Simulation summary

Nb2Ni in P42/mnm / r2SCAN meta-GGA / maximum atomic magnetic moment μ_max: 0.41 μ_B / magnetization: 0.09 T / spin polarization ratio at the Fermi energy (absolute value): 2 % / energetic preference for ferromagnetism over the lowest-lying alternative ordering: 4 meV per magnetic atom
Hf12Ti8Be2Ga5Sb9 in P-62m / DFT (PBEsol) / magnetic moment: 0.00 Bohr magnetons per atom